First-principles data

| formula | symmetry | functional | remark | E_form [eV atom⁻¹] | experiment |
|---|---|---|---|---|---|
| Ca2PdSe | R-3m | GGA-PBEsol | - | -1.1 | - |
| CdLi2Mg | Fm-3m, cubic | LAK | - | -0.2 | - |
| beta-lithium antimonide | - | RPA@r²SCAN | doubtful: it includes the strain energy of another functional's geometry | -0.7 | - |
| Li2Rb2SeTe | P4mm, tetragonal | GGA-PBEsol | - | -1.1 | - |
| Ta5Pt2 | I4/mmm | HSE | - | -0.5 | - |
| InRh2Y3 | P4/mmm, tetragonal | r²SCAN | - | -0.8 | - |
| AgBaNaS3SnTe | P1, triclinic | SCAN | doubtful: it includes the strain energy of another functional's geometry | -1.1 | - |
| ditantalum nitride | P63/mmc, hexagonal | PET-OMat-S (machine-learned potential) | - | -0.7 | Ta2N (phase not stated): formation enthalpy -272.8 kJ/mol (298 K) |